Si: the Si(001) surface with 1 B, 2 Cl and 3 Si added, structure 1f3cd5 by PBEsol => energy from the start -2.24 eV